| compound | system | method | new Si-F bond length in the product [Å] | new O-H bond length in the product [Å] |
|---|---|---|---|---|
| α-cristobalite SiO2(101) at a single-silanol coverage of 4.9 groups/nm² | etch step (*O)3Si(CF3) + HF(g) + H2O(g) → (*O)2SiF(CF3) + *OH + H2O(g) (HF breaking the Si-O back bond, with H2O as the proton's relay), 1.63 nm² cell | r2SCAN+rVV10 | 1.59 | 0.96 |